First-principles data

With PBEsol, we obtain for SiC(10-10) surface (#194) (9.9 Å thin film) a density of states within about 0.2 eV of the Fermi level of 0.436 states/eV per atom.
With PBEsol, we obtain for the (100) surface of alpha-cristobalite GeO2 (P41212) (9.9 Å film) an electron affinity of 5.24 eV.
Calculations on MnS2 (#2) with PBE+D3(BJ) yield an energy of formation of -0.69 eV per atom. Measurements on MnS2 (hauerite, Pa-3) find a formation enthalpy of -223.8 kJ/mol, or -0.7732 eV/atom (298 K).
With SevenNet-l3i5 (machine-learned potential), we obtain for a neutral Ge-on-Bi antisite (site 2 of 2) in GeBi2Te4 (R3m) (28-atom cell, from the pure elements) (remark: doubtful: it includes the strain energy of another functional's geometry) a defect formation energy of 0.20 eV.